First-principles data

dielectric-dependent PBE0 predicts that the interface between amorphous Al0.6Si0.4O1.03N0.44 and GaN (remark: a learned potential made the glass) has a theoretical energy gap of the insulator of 6.30 eV. dielectric-dependent PBE0 predicts that amorphous Sc1O1.29N0.14 on 4H-SiC (remark: a learned potential made the glass) has a theoretical energy gap of the insulator of 5.05 eV. dielectric-dependent PBE0 gives amorphous Ti0.9Ga0.1O1.95 on 4H-SiC (remark: a learned potential made the glass) a theoretical energy gap of the insulator of 4.77 eV. dielectric-dependent PBE0 gives the interface between amorphous La0.7Si0.3O1.65 and GaN (remark: a learned potential made the glass) a theoretical energy gap of the insulator of 6.03 eV. dielectric-dependent PBE0 predicts that the interface between amorphous Zr0.8Ca0.2O1.8 and GaN (remark: a learned potential made the glass) has a theoretical energy gap of the insulator of 5.82 eV. dielectric-dependent PBE0 predicts that the interface between amorphous Hf0.5Ti0.5O1.71N0.19 and 4H-SiC (remark: a learned potential made the glass) has a theoretical energy gap of the insulator of 4.31 eV. dielectric-dependent PBE0 predicts that the interface between amorphous Al0.6Si0.4O1.7 and GaN (remark: a learned potential made the glass) has a theoretical energy gap of the insulator of 8.14 eV. dielectric-dependent PBE0 predicts that the interface between amorphous In0.8Ta0.2O1.7 and GaN (remark: a learned potential made the glass) has a theoretical energy gap of the insulator of 3.55 eV. dielectric-dependent PBE0 predicts that amorphous Al0.9Mg0.1O1.45 on GaN (remark: a learned potential made the glass) has a theoretical energy gap of the insulator of 7.08 eV. dielectric-dependent PBE0 predicts that the interface between amorphous Al0.9B0.1O0.91N0.39 and GaN (remark: a learned potential made the glass) has a theoretical energy gap of the insulator of 5.82 eV. dielectric-dependent PBE0 gives the interface between amorphous Al0.9P0.1O1.6 and GaN (remark: a learned potential made the glass) a theoretical energy gap of the insulator of 7.58 eV. dielectric-dependent PBE0 gives amorphous Nd0.5Zn0.5O0.91N0.23 on GaN (remark: a learned potential made the glass; 4f levels left out) a theoretical energy gap of the insulator of 3.15 eV. dielectric-dependent PBE0 predicts that the interface between amorphous AlLaO3 and 4H-SiC (remark: a learned potential made the glass) has a theoretical energy gap of the insulator of 6.15 eV. dielectric-dependent PBE0 gives amorphous Al0.5Si0.5O0.7N0.7 on GaN (remark: a learned potential made the glass) a theoretical energy gap of the insulator of 5.86 eV. dielectric-dependent PBE0 gives the interface between amorphous Zr0.6Si0.4O1.71N0.19 and GaN (remark: a learned potential made the glass) a theoretical energy gap of the insulator of 6.05 eV. dielectric-dependent PBE0 predicts that the interface between amorphous Nd0.6Hf0.4O1.7 and GaN (remark: a learned potential made the glass; 4f levels left out) has a theoretical energy gap of the insulator of 5.71 eV. dielectric-dependent PBE0 gives the interface between amorphous P0.5Y0.5O1.45N0.36 and 4H-SiC (remark: a learned potential made the glass) a theoretical energy gap of the insulator of 6.55 eV. dielectric-dependent PBE0 predicts that the interface between amorphous Y0.7Ti0.3O1.2N0.3 and GaN (remark: a learned potential made the glass) has a theoretical energy gap of the insulator of 4.29 eV. dielectric-dependent PBE0 gives the interface between amorphous Y0.8In0.2O1.5 and 4H-SiC (remark: a learned potential made the glass) a theoretical energy gap of the insulator of 4.84 eV. dielectric-dependent PBE0 predicts that the interface between amorphous Al2Ti2O7 and 4H-SiC (remark: a learned potential made the glass) has a theoretical energy gap of the insulator of 5.57 eV. dielectric-dependent PBE0 gives the interface between amorphous Ga0.7Si0.3O1.65 and 4H-SiC (remark: a learned potential made the glass) a theoretical energy gap of the insulator of 6.03 eV. dielectric-dependent PBE0 predicts that amorphous Mg2Nb2O7 on GaN (remark: a learned potential made the glass) has a theoretical energy gap of the insulator of 5.68 eV. dielectric-dependent PBE0 gives the interface between amorphous Si0.9Al0.1N1.3 and GaN (remark: a learned potential made the glass) a theoretical energy gap of the insulator of 4.74 eV. dielectric-dependent PBE0 predicts that the interface between amorphous Si0.7Y0.3O1.59N0.18 and GaN (remark: a learned potential made the glass) has a theoretical energy gap of the insulator of 7.33 eV. dielectric-dependent PBE0 predicts that the interface between amorphous Sc0.9Ta0.1O1.6 and 4H-SiC (remark: a learned potential made the glass) has a theoretical energy gap of the insulator of 5.75 eV. dielectric-dependent PBE0 predicts that the interface between amorphous Ge0.6Sc0.4O1.8 and GaN (remark: a learned potential made the glass) has a theoretical energy gap of the insulator of 6.11 eV. dielectric-dependent PBE0 predicts that the interface between amorphous Al0.6Si0.4O1.03N0.44 and 4H-SiC (remark: a learned potential made the glass) has a theoretical energy gap of the insulator of 6.30 eV. dielectric-dependent PBE0 predicts that the interface between amorphous TiO2 and GaN (remark: a learned potential made the glass) has a theoretical energy gap of the insulator of 4.66 eV. dielectric-dependent PBE0 predicts that the interface between amorphous SiO2 and GaN (remark: a learned potential made the glass) has a theoretical energy gap of the insulator of 9.83 eV. dielectric-dependent PBE0 gives amorphous Y0.5Zr0.5O1.07N0.46 on 4H-SiC (remark: a learned potential made the glass) a theoretical energy gap of the insulator of 4.02 eV. dielectric-dependent PBE0 predicts that the interface between amorphous LaNbO4 and GaN (remark: a learned potential made the glass) has a theoretical energy gap of the insulator of 5.36 eV. dielectric-dependent PBE0 predicts that the interface between amorphous Al0.6P0.4O1.9 and GaN (remark: a learned potential made the glass) has a theoretical energy gap of the insulator of 8.62 eV.